{"compound": "bare amorphous Al2O3", "system": "ligand transfer O* + NbCl5 → O-NbCl4* + Cl*, which hands Cl to a top Al atom (originally bonded to 3 O), 1.11 nm² cell", "method": "rev-vdW-DF2//r2SCAN+rVV10", "remark": "not checked against measurements; a halogen has also taken the site of a surface O; one patch of a glass that a learned potential made", "ΔE_rxn (separated reactants → product, most favourable site found) [eV]": -2.71}
{"compound": "Rh at the [1-10] Σ19 (116) symmetric tilt grain boundary in bcc Mo", "system": "solute concentration at the boundary of 1 atom/0.61 nm²", "method": "RPBE", "remark": "only its sign in r2SCAN was checked against measurements", "Rice-Wang change in work of separation per solute atom, solute at its most stable site on either fracture surface (negative if embrittling) [eV]": -0.18}
{"compound": "gaseous YCp2(SH)", "system": "name: bis(cyclopentadienyl)(sulfanyl)yttrium", "method": "ωB97M-V//ωB97X-D3(BJ)", "Y 4d contribution to the orbital occupied by the extra electron at the optimized anion geometry [%]": 47, "Y 5s contribution to the orbital occupied by the extra electron at the optimized anion geometry [%]": 24, "C 2p contribution to the orbital occupied by the extra electron at the optimized anion geometry [%]": 11, "weight of the relaxed anion's excess-electron orbital outside the span of the occupied free-atom shells [%]": 17, "r_rms of the extra electron's orbital in the relaxed anion [Å]": 2.5}
{"compound": "Ge-I", "system": "substitutional Be impurity, at the measured lattice, charge -2, Td symmetry, local vibrational mode: the only one, 3-fold degenerate", "method": "r2SCAN meta-GGA", "harm. freq. [1/cm]": 530, "harmonic frequency calculated in the 64-atom host supercell with one k-point [1/cm]": 545}
{"compound": "Al2SiO5 in non-crystalline form", "system": "one Ne atom, lowest-energy interstitial site of one cell, centre 2.95 Å from the nearest pristine host atom, shortest contact with the host Ne···O 2.98 Å, static configuration", "method": "r2SCAN+rVV10", "remark": "a learned potential made the glass; bonds of the glass change", "net Bader charge of the neon atom [e]": -0.02, "Δr_max of the host atoms [Å]": 0.46, "strain energy of the glass network [eV]": 0.02}
{"compound": "aqueous-phase In–N bond scission by HF + H3O⁺ in the InN model cluster In(OH)2(H2O)-NHIn(OH)2(H2O)", "system": "pathway with the new ligand coordinating to the metal first, 3 additional explicit waters, preformed etchant complex at 1 mol/L", "method": "r2SCAN-D4/SMD//B3LYP-D4", "remark": "this method missed its lab check; the metal has fewer neighbors than in many solids, so may react far more easily than its film; the metal may hold too few waters; ωB97M-V's barriers on metals are below measured ones; forms with a further bridge, which can be much lower, were left out", "ΔG‡ at 25 °C (maximum rise in G from the reactants or any prior minimum) [kJ/mol]": 73.2, "log10 k (Eyring, per bond, k in s⁻¹, 25 °C, 1 M preassociated etchant)": 0.0}
{"compound": "monoclinic HfO2", "system": "Lu substituting for Hf complexed with an O monovacancy, lowest-energy configuration for each charge state", "method": "DD-r2SCAN", "remark": "its two charges lie on unlike sites or axes; not checked against measurements", "donor level (+1/0) above Ev [eV]": 4.31, "shift per unit pressure of the (+1/0) defect level measured from the valence band edge, ET − EV [meV/GPa]": -3, "pressure coefficient of the energy separation from the (+1/0) level up to the CBM [meV/GPa]": 10}
{"compound": "wurtzite AlN", "space_group": "#186", "system": "Au substituting for Al, charge +1, spin 3/2, about C3v symmetry, nucleus: Al with 4 N at 1.87 to 1.89 Å, 3.17 Å from the atom with the most spin, mean of 6 alike", "method": "HSE06 hybrid DFT", "integrated spin magnetization in the atom's Voronoi volume [electrons]": 0.006, "l = 0 projected spin population in the atom's PAW sphere [electrons]": -0.001, "l = 1 component of the spin population in the atom's PAW sphere [electrons]": -0.002, "d-orbital spin population in the atom's PAW sphere [electrons]": 0.004}
{"compound": "amorphous InGaZnO4 quenched at 270 K/ps", "system": "O atom (bonded to 1 In, 1 Ga and 2 Zn; to 2 In and 2 Zn without the defect; 3.76 Å from the defect) at an O vacancy holding one H (charge -1; as H on metal; the missing O was bonded to 1 In, 1 Ga and 2 Zn; nearest metals Ga at 1.7 Å, Zn at 1.9 Å, In at 2.1 Å, Zn at 2.2 Å and Zn at 3.4 Å)", "method": "r2SCAN meta-GGA", "remark": "such values missed their lab check; a learned potential made the glass; metals trap two of the electrons, and in HSE06 such forms are almost never as stable as charge +1", "¹⁷O quadrupole coupling C_Q (eQV_zz/h) [MHz]": 2.27, "electric field gradient asymmetry parameter": 0.51}
{"compound": "hydroxylated α-cristobalite SiO2(101) with 4.9 single silanols per nm²", "system": "reaction O-H* + VOCl3 → O-VCl3(OH)* (addition across a double bond), 1.63 nm² surface cell", "method": "HSE06-D3(BJ)//r2SCAN+rVV10", "remark": "not checked against measurements", "energy of adsorption before reaction, with negative values for bound states [eV]": -0.56, "energy change on going from the separated reactants to the product [eV]": -0.11}
{"compound": "2×2 In adatom structure of clean InN(000-1)", "system": "reaction SiH4(g) → SiH3* + H* (dissociative adsorption; SiH3 goes to the N rest atom and H to the In adatom) at an adatom and the nearest rest atom (bare In and bare N), 1.30 nm² surface cell", "method": "r2SCAN+rVV10", "Bader charge of reacting N (TS) [e]": -1.71, "Bader charge of reacting In (TS) [e]": 1.29, "Bader charge of reacting Si (TS) [e]": 2.82, "Bader charge of reacting H (TS) [e]": -0.66}
{"compound": "indium gallium oxide (amorphous, 1 In per 2 Ga)", "system": "In atom (with a share of the trapped electrons; neighbours O at 2.14, 2.20, 2.28, 2.34, 2.53 and 2.62 Å; nearest metal In at 2.69 Å; 2.66 Å from the defect) at interstitial H (charge -1; as a hydroxyl; nearest metals Ga at 2.4 Å, Ga at 2.6 Å, In at 2.7 Å, Ga at 2.9 Å and In at 2.9 Å)", "method": "LAK on r2SCAN geometries", "remark": "such values missed their lab check, which had only other elements; a learned potential made the glass; metals trap two of the electrons, and in HSE06 such forms are almost never as stable as charge +1; includes a lasting rearrangement of the glass", "indium-115 quadrupolar coupling C_Q [MHz]": -339, "electric field gradient asymmetry parameter": 0.40}
{"compound": "hexagonal tungsten carbide (WC)", "space_group": "#187", "system": "Y substituting for W", "method": "RPBE on r2SCAN geometries", "remark": "not checked against measurements; may not be converged with the cell's size", "dissolution energy of Y with elemental bulk Y and W as reference states [eV]": 3.92}
{"compound": "a Si dangling bond (backed by two Si and one Ge) near the interface of SiO2 on Si0.75Ge0.25(110) strained to Si", "system": "0.8 Å into the Si0.75Ge0.25 from interface 2, total charge +1, reaction: Si-H + H in a bond of the channel → bare Si + H2", "method": "r2SCAN + harmonic transition-state theory", "remark": "one path at one site in one model; only H's modes are counted; no tunnelling; the same calculation in HSE06 missed its lab check", "kr,H/kr,D at 125 °C": 2.7, "kr,H/kr,D at 400 °C": 2.2}
{"compound": "the product complex of the gas-phase silylation HfI4 + Si2Cl6 → Hf(SiCl3)I3 + SiCl3I", "system": "singlet", "method": "ωB97M-V//ωB97X-D3(BJ)", "remark": "not checked against measurements", "H_rel (298 K, separated reactants as zero) [kJ/mol]": 72.8}
{"compound": "polar o-phase (Pca21) Hf0.5Zr0.5O2 (011) film with 6 layers of metal ions and vacuum on both sides", "system": "polar along c, Hf and Zr ordered in alternate layers, positive face with 3 adsorbed H2O minus 1 H⁺, negative face with 3 adsorbed H2O plus 1 H⁺, all per 37 Å²", "method": "PBEsol on r2SCAN+rVV10 geometries", "remark": "not checked against measurements; the bare film is only metastable", "reaction energy ΔE_rxn for H2O uptake (per cell, bare-film reference, negative if downhill) [eV]": -9.313}
{"compound": "indium gallium oxide (amorphous, 2 In per 1 Ga)", "system": "O atom (bonded to 4 In at 2.10 to 2.38 Å), no defects, quench #7", "method": "HSE06 on r2SCAN geometries", "remark": "such values missed their lab check; a learned potential made the glass", "¹⁷O quadrupole coupling C_Q (eQV_zz/h) [MHz]": -3.18}
{"compound": "gallium zinc oxide (amorphous, 5 Ga per 1 Zn)", "system": "Ga atom (bonded to 4 O; 3.56 Å from the defect) at an O vacancy with one H 2.2 Å away (charge -1; as H on metal; the missing O was bonded to 2 Ga and 1 Zn; the metals nearest to the vacant site are Ga at 1.6 Å, Ga at 1.7 Å, Zn at 2.4 Å, Ga at 3.0 Å and Ga at 3.1 Å)", "method": "LAK on r2SCAN geometries", "remark": "such values missed their lab check; a learned potential made the glass; metals trap two of the electrons", "gallium-71 quadrupolar coupling C_Q [MHz]": -12.1}
{"compound": "tetragonal SrTiO3", "space_group": "I4/mcm", "system": "Mo on Ti's site, charge +1, spin 1/2, about C1 symmetry, nucleus: O with 1 Mo at 1.89 Å, 1 Ti at 2.10 Å and 2 Sr at 2.72 to 2.73 Å, 1.89 Å from the atom with the most spin", "method": "DD-PBE0 on HSE06 geometries", "remark": "some of the distortion may be the host's own", "Fermi contact hyperfine coupling a_iso of ¹⁷O [MHz]": 2.13, "¹⁷O anisotropic HFCC A_aniso (A∥ = A_iso + 2A_aniso) [MHz]": -1.36, "nuclear quadrupole coupling constant of ¹⁷O [MHz]": -0.47, "integrated spin magnetization in the atom's Voronoi volume [electrons]": -0.012}
{"compound": "hexagonal Ru", "space_group": "#194", "system": "cleavage along a (0001) plane doped with Cd at Ru sites, cadmium sheet concentration 3.95/nm², equivalent to 1 in every 4 primitive planar cells, neutral supercell, split at an interlayer distance of 2.13 Å", "method": "RPBE on rescaled r2SCAN geometries", "remark": "not checked against measurements; may be of another magnetic state", "relaxed work of separation W_sep (both surfaces combined) [J m⁻²]": 3.44}
{"compound": "polar o-HfO2 with 6.25% of the cations replaced by Y and 1.56% of the O sites left vacant as compensation", "system": "in-plane lattice fixed to the polar phase's (111) plane at +1% biaxial strain, most stable orientation of this phase, one Hf30Y2O63 special quasirandom structure", "method": "r2SCAN meta-GGA", "remark": "not checked against measurements", "energy relative to the polar orthorhombic Pca2_1 film [meV per formula unit]": 0.0}
{"compound": "amorphous mixed oxide of indium, gallium and zinc in the atomic proportions 1:3:2", "system": "O atom (bonded to 1 Ga and 2 Zn; to 1 Ga and 3 Zn without the defect; 3.18 Å from the defect) at interstitial H (charge -1; as a hydroxyl; nearest metals Ga at 2.4 Å, Zn at 2.4 Å, In at 2.7 Å, Ga at 3.0 Å and Ga at 3.0 Å)", "method": "r2SCAN meta-GGA", "remark": "such values missed their lab check; a learned potential made the glass; metals trap two of the electrons, and in HSE06 such forms are almost never as stable as charge +1", "¹⁷O quadrupole coupling C_Q (eQV_zz/h) [MHz]": 3.73, "electric field gradient asymmetry parameter": 0.55}
{"compound": "SiH(CH3)3 on Cl-precovered Ir(111) (7.8 Cl/nm²)", "system": "surface cell area 1.03 nm²", "method": "optB88-vdW//rev-vdW-DF2", "remark": "the same calculation in rev-vdW-DF2 missed its lab check on clean surfaces; the search may have missed a lower arrangement of the layer", "adsorbate binding energy (negative = attractive) [eV]": -0.43}
{"compound": "a Si dangling bond (backed by two Si and one O) near the interface of HfSiO4 on Si(001)", "system": "0.7 Å into the Si from interface 1, the upper (001) face of Si against HfSiO4, total charge +1, reaction: Si-H + H in a bond of the channel → bare Si + H2", "method": "HSE06 hybrid DFT", "remark": "one path at one site in one model; this method missed its lab check", "saddle-point energy measured from the separated neutral dangling bond, H2 in vacuum and a hole at the valence band maximum of silicon [eV]": 0.41, "energy of the final state with respect to the bare neutral dangling bond, a free H2 molecule and a hole at the silicon valence band maximum [eV]": -0.28}
{"compound": "amorphous mixed oxide of indium, gallium and zinc in the atomic proportions 2:1:1", "system": "O atom (bonded to 2 In and 2 Zn; 3.10 Å from the defect) at an O vacancy holding one H (charge +1; as H on metal; the missing O was bonded to 1 In and 2 Ga; nearest metals Ga at 1.7 Å, Ga at 2.2 Å, In at 2.3 Å, In at 3.0 Å and Zn at 3.4 Å)", "method": "HSE06 on r2SCAN geometries", "remark": "such values missed their lab check; a learned potential made the glass", "¹⁷O quadrupole coupling C_Q (eQV_zz/h) [MHz]": 3.46}
{"compound": "an O vacancy near the interface of amorphous ZrO2 on amorphous Al2O3", "system": "0.6 Å into the amorphous ZrO2 from interface 1, total charge 0, reaction: the O vacancy + H2 → 2 H on its cations", "method": "r2SCAN + transition-state theory with a kT/h prefactor", "remark": "one path at one site in one model; the H2 is bound to the site; an end point may not be fully relaxed; more than one step, with one saddle converged; not checked against measurements", "log10 of the ZPE-corrected reverse rate constant in s⁻¹ at 125 °C": -0.9, "log10 of the ZPE-corrected reverse rate constant in s⁻¹ at 400 °C": 5.0}
{"compound": "interstitial H near the interface of Al2O3 on Ge(001)", "system": "1.8 Å into the amorphous Al2O3 from interface 1, the upper (001) face of Ge against Al2O3, bonded to 1 O at charge +1, bonded to 1 O at charge -1", "method": "TASK", "remark": "one site in one model; the H stays a proton, with its electrons on the stack's own atoms; the same calculation in HSE06 missed its lab check", "thermodynamic transition level ε(+1/-1) relative to the Ge valence band maximum [eV]": 0.39}
{"compound": "interstitial O near the orthorhombic HfO2(100)/amorphous SiO2 interface", "system": "0.1 Å into the orthorhombic HfO2 from interface 1, bonded to 4 Hf at charge +1, bonded to 3 Hf at charge -2", "method": "HSE06 hybrid DFT", "remark": "one site in one model; a metastable level; its depth differs with its charge; this method missed its lab check", "E(-1/-2) − Ev, orthorhombic HfO2 [eV]": 1.88, "ε(-1/-2) below the CBM of orthorhombic HfO2 [eV]": 4.15, "defect level (-1/-2) above EV of a-SiO2 [eV]": 2.46, "conduction band minimum of amorphous SiO2 minus the (-1/-2) charge transition level [eV]": 5.01}
{"compound": "ferroelectric LiTaO3", "space_group": "#161", "system": "Br substituting for O", "method": "DD-RSH-CAM", "remark": "this method missed its lab check", "transition level (+3/+1) above Ev [eV]": 2.24, "transition level (+3/+1) below Ec [eV]": 4.30, "donor level (+1/0) above Ev [eV]": 5.99, "donor level (+1/0) below Ec [eV]": 0.55}
{"compound": "amorphous mixed oxide of indium, gallium and zinc in the atomic proportions 1:1:2", "system": "O atom (bonded to 1 In, 1 Ga and 1 Zn; 3.98 Å from the defect) at an O vacancy holding one H (charge -1; as H on metal; the missing O was bonded to 1 In, 1 Ga and 2 Zn; nearest metals In at 1.7 Å, Zn at 2.1 Å, Zn at 2.2 Å, Ga at 2.6 Å and Ga at 3.5 Å)", "method": "HSE06 on r2SCAN geometries", "remark": "such values missed their lab check; a learned potential made the glass; metals trap two of the electrons, and in HSE06 such forms are almost never as stable as charge +1", "¹⁷O quadrupole coupling C_Q (eQV_zz/h) [MHz]": 5.97}
{"compound": "short-circuited Pt(111)/wurtzite Al0.67Sc0.33N(0001)/Pt(111) capacitor", "system": "8 cation planes thick, ordered alloy with zigzag chains of the rarer cation, fcc Pt strained to fit the film, abrupt single-domain model, polarized from bottom to top, with one added N atom in the layer of cation plane 6 from the bottom, one per 55 Å², neutral cell", "method": "r2SCAN+rVV10", "remark": "not checked against measurements", "raw formation energy of an added N atom with respect to N2 at 0 K [eV]": 3.07, "electron donation from the defect to the bottom electrode (BE) atoms by Bader partitioning": -0.01, "number of electrons donated by the defect to the top electrode's own atoms (Bader analysis)": -0.05, "Bader charge of the added N [e]": -1.18}
{"compound": "short-circuited Nb(110)/Hf0.5Zr0.5O2(001)/Nb(110) capacitor with a polar Pca2_1 film", "system": "8 cation planes thick, ordered alloy, bcc Nb strained to fit the film, abrupt single-domain model, polarization counted from cubic fluorite, polarized from bottom to top, with one O moved from the film's outermost layer into the electrode at the top interface, one per 79 Å², neutral cell", "method": "PBEsol with a finer k-mesh on r2SCAN+rVV10 geometries", "remark": "the same calculation in r2SCAN+rVV10 missed its lab check", "energy to transfer that O atom into the electrode [eV]": 0.71}